Al(acac)* → Al* + acac* on the Ru(0001) surface (acac: acetylacetonate) was studied in harmonic transition-state theory on RPBE//rev-vdW-DF2 (remark: DFT didn't follow the whole path), where its 200 °C forward rate constant, log10(k/s⁻¹) equals -0.1, its 300 °C forward rate constant, log10(k/s⁻¹) equals 2.2, its 400 °C forward rate constant, log10(k/s⁻¹) equals 3.8 and its base-10 logarithm of the per-site reverse rate constant in s⁻¹ at 300 °C and unit coverages equals 9.6.
the reaction H2O* → OH* + H* on Si-terminated CoSi2(111) was studied in harmonic transition-state theory on optB88-vdW//rev-vdW-DF2 (remark: the same calculation in rev-vdW-DF2 missed its lab check on barriers), where its 200 °C forward rate constant, log10(k/s⁻¹) equals 9.7, its 300 °C forward rate constant, log10(k/s⁻¹) equals 10.1, its 400 °C forward rate constant, log10(k/s⁻¹) equals 10.4, its base-10 logarithm of the per-site reverse rate constant in s⁻¹ at 300 °C and unit coverages equals 2.9 and its log10 of the reactive sticking coefficient at 300 °C equals -2.6.
*CH3C(O)2CHC(CH)O → *CH3C(O)2CHC(C)O + *H over Mo(110) was studied in harmonic transition-state theory on optB88-vdW//rev-vdW-DF2 (remark: the same calculation in rev-vdW-DF2 missed its lab check on barriers), where its 200 °C forward rate constant, log10(k/s⁻¹) equals 4.8, its 300 °C forward rate constant, log10(k/s⁻¹) equals 6.3, its 400 °C forward rate constant, log10(k/s⁻¹) equals 7.4 and its base-10 logarithm of the per-site reverse rate constant in s⁻¹ at 300 °C and unit coverages equals 3.2.
the reaction SiHCl3* → SiCl3* + H* on Ru/Si-terminated CsCl-type RuSi(110) was studied in harmonic transition-state theory on r2SCAN+rVV10//rev-vdW-DF2 (remark: the same calculation in rev-vdW-DF2 missed its lab check on barriers; the path may rise further; it probably has a faster way to split; only an estimate, as no saddle converged), where its 200 °C forward rate constant, log10(k/s⁻¹) equals 11.5, its 300 °C forward rate constant, log10(k/s⁻¹) equals 11.6, its 400 °C forward rate constant, log10(k/s⁻¹) equals 11.7, its base-10 logarithm of the per-site reverse rate constant in s⁻¹ at 300 °C and unit coverages equals 0.4 and its log10 of the reactive sticking coefficient at 300 °C equals -0.4.
Within harmonic transition-state theory on RPBE//rev-vdW-DF2, dissociation of adsorbed Al(C2H5)3Br into Al(C2H5)3* and Br* on Al-terminated Al3Ti(110) (remark: a reactant or product has no intact minimum) is found to have a 200 °C forward rate constant, log10(k/s⁻¹) of 9.4, a 300 °C forward rate constant, log10(k/s⁻¹) of 10.1 and a 400 °C forward rate constant, log10(k/s⁻¹) of 10.5.
Within harmonic transition-state theory on RPBE//rev-vdW-DF2, CH3F(ads) → CH3(ads) + F(ads) on hexagonal MoSi2(10-11) (Si termination) is found to have a 200 °C forward rate constant, log10(k/s⁻¹) of 3.4, a 300 °C forward rate constant, log10(k/s⁻¹) of 4.9, a 400 °C forward rate constant, log10(k/s⁻¹) of 6.0, a base-10 logarithm of the per-site reverse rate constant in s⁻¹ at 300 °C and unit coverages of -10.8 and a log10 of the reactive sticking coefficient at 300 °C of -10.1.
Within harmonic transition-state theory on r2SCAN+rVV10//rev-vdW-DF2, the reaction TiCl4* + SiH3* → TiCl3* + SiH3Cl* on Si-terminated TiSi(210) (axes b < c < a) (remark: the same calculation in rev-vdW-DF2 missed its lab check on barriers) is found to have a log10 k_fwd (s⁻¹ per site, unit coverages) at 200 °C of 3.6, a log10 k_fwd (s⁻¹ per site, unit coverages) at 300 °C of 5.3, a log10 k_fwd (s⁻¹ per site, unit coverages) at 400 °C of 6.4 and a base-10 logarithm of the per-site reverse rate constant in s⁻¹ at 300 °C and unit coverages of 5.9.
Within harmonic transition-state theory on optB88-vdW//rev-vdW-DF2, the elementary step CH2CHCH2O* + O* → CHCHCH2O* + OH* on Co(0001) (remark: the same calculation in rev-vdW-DF2 missed its lab check on barriers) is found to have a log10 k_fwd (s⁻¹ per site, unit coverages) at 200 °C of 0.8, a log10 k_fwd (s⁻¹ per site, unit coverages) at 300 °C of 3.0, a log10 k_fwd (s⁻¹ per site, unit coverages) at 400 °C of 4.5 and a base-10 logarithm of the per-site reverse rate constant in s⁻¹ at 300 °C and unit coverages of 6.0.